Computed values

crystal, space group, theory, result
tetragonal PbIn4S3, #139, DFT (PBEsol), elastic constant C33 132.4 GPa; elastic constant C44 14.47 GPa; Poisson's ratio (Hill average) 0.321; longitudinal speed of sound in a polycrystal 3.683 km/s; transverse speed of sound in a polycrystal 1.891 km/s; elastic Debye temperature 219.9 K
tetragonal ordered In0.5Ga0.25Al0.25As, #115, r2SCAN meta-GGA, elastic constant C33 98.49 GPa; elastic constant C44 46.80 GPa; Poisson's ratio (Hill average) 0.267; Vickers hardness (empirical estimate) 5.493 GPa; longitudinal speed of sound in a polycrystal 4.740 km/s; transverse speed of sound in a polycrystal 2.672 km/s